monoclinic hafnium oxide, substitutional barium on the hafnium site paired with substitutional tungsten on the hafnium site, charge +1, spin 1/2, about C1 symmetry, nucleus: Hf with 8 O at 2.02 to 2.88 Å, 2.17 Å from the atom with the most spin
functional: r2SCAN on HSE06 geometries
remark: a lower, rearranged state exists
Voronoi atomic spin population ρ: -0.007 electrons

α-Al2O3 [R-3c], W on Al's site, net spin 0 μB at charge +3 and 1 μB at charge +2
functional: DFT (r2SCAN)
remark: a lower state was found
total mass-weighted distortion ΔQ (+3/+2): 1.18 amu^½ Å
largest atom displacement on changing charge state, +3/+2: 0.11 Å

conversion of adsorbed Ru(acac)3 into adsorbed Ru(acac)2 plus adsorbed acac on Ru(10$\bar{1}$5) covered beforehand with 4.1 CH$_3$ per nm², 1.69 nm² cell, acac: acetylacetonate
functional: harmonic transition-state theory on optB88-vdW//rev-vdW-DF2
remark: the same calculation in rev-vdW-DF2 missed its lab check on clean surfaces' barriers; may be too fast, as any rise to the separated fragments isn't counted
log10 of the forward rate constant in s⁻¹ at 200 °C: 9.6
log10 of the forward rate constant in s⁻¹ at 300 °C: 10.0
log10 of the forward rate constant in s⁻¹ at 400 °C: 10.3

(0001) face of alpha-quartz SiO$_2$ bearing 9.7 geminal silanols per square nanometer, etch step (*O)2SiCl2 + HCl(g) → (*O)SiCl3 + *OH (HCl breaking the Si-O back bond), 1.44 nm² surface cell
functional: HSE06-D3(BJ)//r2SCAN+rVV10
remark: r2SCAN+rVV10 missed its lab check on barriers
barrier height ΔE‡ above the adsorbed pre-reaction complex: 1.72 eV
transition-state energy relative to the separated reactants: 1.45 eV
reverse barrier: 0.55 eV
overall E$_a$ (max. rise from any state to a later state): 1.72 eV

dimolybdenum carbide [Pbcn], substitutional osmium on the molybdenum site
functional: DFT (r2SCAN)
remark: not checked against measurements
dissolution energy of Os with elemental bulk Os and Mo as reference states: 1.17 eV

amorphous In-Ga mixed oxide with a molar In-to-Ga ratio of 1:2, O atom (bonded to 2 In and 1 Ga; 3.01 Å from the defect) at an O vacancy holding one H (charge -1; as H on metal; the missing O was bonded to 1 In and 2 Ga; nearest metals Ga at 1.6 Å, In at 1.7 Å, Ga at 2.1 Å, Ga at 3.2 Å and Ga at 3.8 Å)
functional: HSE06 on r2SCAN geometries
remark: such values missed their lab check; a learned potential made the glass; metals trap two of the electrons, and in HSE06 such forms are almost never as stable as charge +1
oxygen-17 quadrupolar coupling C_Q: 5.75 MHz

V on Si's site near the interface of nitrided SiO2 on the polar faces of 4H-SiC, 4H-SiC (0001) Si-face/SiO$_2$ after nitridation, interface 1, 3.1 Å into the 4H-SiC
functional: TASK
remark: one site in one model
E$_t$ − E$_v$ (+1/0), 4H-SiC: 0.73 eV
E$_t$ − E$_v$ (0/-1), 4H-SiC: 1.56 eV

H interstitial in 10:1:1 (In:Ga:Zn) amorphous In-Ga-Zn oxide
functional: HISS + transition-state theory with r2SCAN prefactors
remark: a learned potential made the glass; the activation energy is too high, to judge by measurements
inter-sample standard deviation of the diffusivity activation energy, charge state +1, between 100 and 400 °C: 0.15 eV

amorphous InGaZnO4 with 6.9 OH per nm², reaction O-Hf(NMe2)3* + H2O → O-Hf(NMe2)2(OH)* + HNMe2 (co-reactant's ligand exchange; following O-H* + Hf(NMe2)4 → O-Hf(NMe2)3* + HNMe2; the grafted Hf is bonded to one O and one OH of the surface), 1.16 nm² cell
functional: HSE06-D3(BJ)//r2SCAN+rVV10
remark: r2SCAN+rVV10 missed its lab check on barriers; a barrierless path may exist; a higher saddle may lie on the way; one patch of a glass that a learned potential made; other bonds change too; the saddle covers only a later part of the step
ΔE‡ (largest minimum-to-saddle-point energy rise): 0.16 eV

Co diffusion along the Σ17 (410)[001] symmetric tilt grain boundary in fcc Cu
functional: DFT (r2SCAN)
remark: this method missed its lab check; may depend on the cell's width
activation energy for migration of the Co interstitial or interstitialcy along [1$\bar{4}$0]: 1.25 eV

O vacancy with 2 N in place of 2 O beside it near the interface of amorphous HfO$_2$ on amorphous SiO$_2$, 0.3 Å into the a-HfO$_2$ from interface 1
functional: hybrid DFT (HSE06)
remark: one site in one model; involves a charge at which two N have bonded as N2 or its anion; the defect moves or rebonds away from this site
total spin moment in charge state +6: 0.00 μB

added oxygen atom in amorphous VN, begun with parallel moments, in one cell, at the highest saddle of the easiest endless path, with nearby atoms V 1.85, V 1.94, V 1.98, V 2.13, V 2.17 Å away, without zero-point energy
functional: DFT (PBEsol)
remark: not checked against measurements; for H in metallic glasses such barriers are mostly above the measured ones; a learned potential made the glass
E$_a$ per atom for permeation from triplet O$_2$(g): -0.24 eV

initially bare W(110), then modified (added H: 10.6 per nm²), recoil ejection of WH from the surface, kick along the outward normal to the group WH as a whole with ligands that it shared with its neighbours, which has 10 W-W, 2 W-H and 2 H-W bonds to the surface and whose W lies 1.06 Å below the highest atom, 0.85 nm² cell at 0 K, one trajectory after a recoil of 11.46 eV
functional: r2SCAN molecular dynamics
net potential-energy increase ΔE$_p$ after 170.28 fs: 9.94 eV
net potential-energy increase ΔE$_p$ after 222.61 fs: 10.04 eV
net potential-energy increase ΔE$_p$ after 281.18 fs: 10.01 eV

clean Ta(110), ordered monolayer of the amine C8H19N (R-NH2 → RNH2*, R = octyl), Γ = 3.72 molecules nm⁻², 2/cell
functional: rev-vdW-DF2
remark: this kind of calculation missed its lab check; such changes were mostly too negative
work function difference (coated minus uncoated): -2.55 eV

Al$_8$SbAs$_7$ [F$\bar{4}$3m], substitutional molybdenum on the aluminum site, ordered alloy, 16e site, 3 As + 1 Sb neighbours at a mean 2.49 Å
functional: r2SCAN with HSE06 band edges
zero-phonon line energy E$_{ZPL}$ for capture of a hole by the defect with charge 0: 1.13 eV
Franck-Condon shift d$_{FC}$ for capture of a hole by a center of charge 0: 0.21 eV
average phonon energy ⟨ħω⟩ for hole trapping at a defect of charge 0: 27 meV
lower limit on the Huang–Rhys factor for hole capture by a center of charge 0: 7.9
classical barrier height E$_b$ for nonradiative h⁺ capture at q = 0: 0.97 eV
emission FWHM at 300 K for hole capture in charge state 0: 0.26 eV

neodymium-doped ZrO$_2$ in the polar Pca2_1 phase, Nd on 6.25% of cation sites with compensating V_O on 1.56% of O sites, (111) epitaxial film, biaxial strain of 0%, alloy modelled by one Zr$_{30}$Nd$_2$O$_{63}$ SQS, spatially uniform switching where the spacer layers turn polar and the polar layers turn into spacers
functional: r2SCAN+rVV10
remark: 4f levels left out
volume per cation at the transition state: 34.42 Å^3
theoretical band gap (at the transition state): 3.95 eV

clean Mo(110), surface Mo atom (bonded to 10 Mo, and to O of the adsorbate; level with the adsorbate-free surface's top heavy atom; one of 2 alike) beside reacted SO2 (split into 2 × O (on Mo) and S (on Mo)), surface concentration Γ = 0.89 nm⁻²
functional: PBEsol ΔSCF on r2SCAN+rVV10 geometries
remark: other products may be lower
BE(Mo 3d5/2) relative to the Fermi edge with single-line experimental calibration: 227.84 eV
XPS chemical shift of Mo 3d5/2 from the substrate component: -0.05 eV

Ge at the coincidence interface of Ru(0001) with β-Si$_3$N$_4$(0001), interfacial solute density of one atom per 1.58 nm², 25:3 surface cells in coincidence at 30°, Si$_3$N$_4$ side strained by 2.6% and 2.6%
functional: RPBE
remark: not checked against measurements; an idealized interface, with no sites tried inside the Si3N4
ΔE$_{seg}$ for the most stable segregation site, bulk Ru substitutional reference (negative = attractive): -1.24 eV

polar orthorhombic (Pca21) Hf0.5Zr0.5O2 with Mg on 6.25% of the cation sites and compensating vacancies on 3.12% of the O sites, (111) film at +2% biaxial strain, one quasi-random Hf15Zr15Mg2O62 cell, uniform polarization reversal with oxygen crossing the cation planes, through Pbcm
functional: r2SCAN+rVV10
mean anion shift relative to the cation sublattice: 0.794 Å
mean effective charge of an anion over its switching displacement: -2.00 e

In-Ga-Zn oxide (amorphous, 1:1:4 metal atomic ratio), O atom (bonded to 1 In, 2 Ga and 1 Zn; to 1 In, 1 Ga and 1 Zn without the defect; 3.21 Å from the defect) at an O vacancy with one H 4.2 Å away (charge -1; as H on metal; the missing O was bonded to 1 In and 3 Zn; the metals nearest to the vacant site are Ga at 1.5 Å, In at 1.8 Å, Zn at 2.5 Å, Zn at 2.6 Å and Zn at 3.3 Å)
functional: LAK on r2SCAN geometries
remark: such values missed their lab check; a learned potential made the glass; metals trap two of the electrons, and in HSE06 such forms are almost never as stable as charge +1
oxygen-17 quadrupolar coupling C_Q: 3.00 MHz

amorphous silicon oxycarbide with 9% C and no H (modelled as Si42C10O64), reaction Si-C + CH3OH → Si-OCH3 + H-C of one molecule with one Si-C bond, at one 2.05 Å bond picked for a low transition state, with the attacked Si bonded to 2 O and 2 C, and the leaving C to 4 Si at angles of 100°, 101° and 113° to the bond
functional: r2SCAN on r2SCAN+rVV10 geometries
remark: not checked against measurements; the glass is a bond-switching model
encounter complex energy relative to the infinitely separated molecule and glass: -0.21 eV

magnesium oxide [Fm$\bar{3}$m], substitutional gallium on the magnesium site paired with substitutional gallium on the magnesium site, lowest-energy configuration for each charge state
functional: hybrid DFT (HSE06)
remark: not checked against measurements
relaxation volume in charge state 0: 12.5 Å^3
minimum dE_f/dε over defect orientations for biaxial tensile strain in the (001) plane, charge state 0: -178 meV/%
upper bound over defect orientations of the formation energy change per unit tensile biaxial strain in the (001) plane, defect charge 0: -175 meV/%
dE_f/dε for uniaxial stress ∥ [110] (ε > 0 in tension, q = 0, min. over orientations): -103 meV/%
strain derivative of the defect formation energy for uniaxial stress along [110] (tensile strain positive), charge state 0, maximum over defect orientations: -64 meV/%

trigonal Te [P3121], interstitial Mn
functional: DD-RSH-CAM
remark: this charge state isn't settled
minimum Mn–Te interatomic distance in charge state +2: 2.82 Å

interstitial O near the interface of SiO2 on Si(001) (model 3), 6.7 Å into the Si from interface 2, bonded to 2 Si at charge 0, Fermi level at the VBM of Si, against O2 molecules
functional: HISS
remark: one site in one model; not converged with the cell's size; not checked against measurements
E$_{form}$(q = 0): -3.02 eV

β-Ga2O3 [C2/m], Ca on Ga's site next to a vacancy of O, charge +2, spin 1/2, on the Ga site with 4 O at a mean 1.84 Å and the O site with 3 Ga at a mean 1.91 Å, about C1 symmetry, nucleus: O with 3 Ga at 1.86 to 1.90 Å, 2.89 Å from the atom with the most spin
functional: PBEsol on HSE06 geometries
¹⁷O A$_{iso}$: -1.30 MHz
A$_{dip}$(¹⁷O) (A∥ = A$_{iso}$ + 2A_dip): -7.09 MHz
nuclear quadrupole coupling constant of ¹⁷O: 5.68 MHz
Voronoi atomic spin population ρ: 0.042 electrons

rutile titanium dioxide, substitutional technetium on the titanium site, charge 0, spin 3/2, about D2h symmetry, nucleus: O with 2 Ti at 1.94 to 1.96 Å and 1 Tc at 1.99 Å, 1.99 Å from the atom with the most spin, mean of 4 alike
functional: DD-PBE0 on HSE06 geometries
remark: the sign means little, as η is near 1
nuclear quadrupole coupling constant of ¹⁷O: -2.63 MHz

a shorted capacitor of polar (Pca21) Hf0.5Zr0.5O2 (001) between Ta-ended TaN(111) electrodes, 8 cation planes thick, ordered alloy, rock-salt TaN strained to fit the film, abrupt single-domain model, polarization counted from cubic fluorite, with 1/2 O removed and 1/2 N added for each outermost cation at its top interface, polarized toward the top interface
functional: r2SCAN+rVV10
remark: not checked against measurements; an electrode reconstructed; an electrode reconstructed in the reference capacitor; includes any change in the interface's reconstruction
energy change from the stoichiometric interface (relative to O2 and N2 at 0 K, uncorrected): 2.29 eV per O replaced

Al2O3 on 4H-SiC(0001), O atom (bonded to 1 C at 1.44 Å and 1 Al at 1.74 Å with an angle of 139°; 2.5 Å from the defect's centre; 0.5 Å into the amorphous Al2O3 from the interface at the C face (000-1) of 4H-SiC) at an O vacancy (charge -2; 1.8 Å into the amorphous Al2O3 from the interface at the C face (000-1) of 4H-SiC) in a stack
functional: r2SCAN ΔSCF on HSE06 geometries
remark: atoms' shifts narrowly missed their lab check; one small model of the interface
O 1s binding energy shift with respect to the same atom without the defect: -0.79 eV

bare β-Si3N4(0001), Si atom (bonded to 3 H and N; one of 3 alike) of intact adsorbed trisilylamine, coverage 0.67 per nm²
functional: PBEsol ΔSCF on r2SCAN+rVV10 geometries
remark: not checked against measurements; the surface is metastable, as it has a lower form; at best metastable, as a reacted form is lower
Si 2p3/2 photoelectron binding-energy shift ΔE$_b$, taking Si bonded to 3 H and N in gaseous SiH$_3$(NSi$_2$H$_6$) as zero: 0.43 eV

ZrO$_2$:N,Cl in the polar Pca21 orthorhombic phase, 3.12% N and 3.12% Cl anion-site substitution, Zr$_{32}$O$_{60}$N$_2$Cl$_2$ periodic cell, no epitaxial constraint, relaxed lattice
functional: r2SCAN+rVV10
average AIM (Bader) charge of Zr: 2.67 e
average AIM (Bader) charge of O: -1.34 e
average AIM (Bader) charge of N: -1.66 e
average AIM (Bader) charge of Cl: -0.70 e

4H-silicon carbide [P6$_3$mc], arsenic at an interstitial site, 4H phase, 1 × 10^20 cm^-3 of defects with charge +5, ignoring phonon scattering by free carriers
functional: r2SCAN + T-matrix and Boltzmann transport
remark: this method missed its lab check on dopants that give free carriers; the defect's scattering is probably a little low
average phonon-defect scattering rate at 2 THz due to force-constant changes only: 0.13 ns⁻¹
average phonon-defect scattering rate at 3 THz due to force-constant changes only: 0.77 ns⁻¹
average phonon-defect scattering rate at 4 THz due to force-constant changes only: 3.1 ns⁻¹
average phonon-defect scattering rate at 6 THz due to force-constant changes only: 26 ns⁻¹
average phonon-defect scattering rate at 8 THz due to force-constant changes only: 190 ns⁻¹
average phonon-defect scattering rate at 12 THz due to force-constant changes only: 260 ns⁻¹

reaction CoCp(CO)2(g) + 5 HCOOH(g) → Co(s) + 12 CO(g) + 15/2 H2(g)
functional: rev-vdW-DF2
remark: this method missed its lab check, putting depositions too far uphill
ΔE$_{elec}$ of reaction: 13.43 eV
reaction free energy at 200 °C with each gas at 1 bar: 2.35 eV
reaction free energy at 300 °C with each gas at 1 bar: 0.47 eV
reaction free energy at 400 °C with each gas at 1 bar: -1.41 eV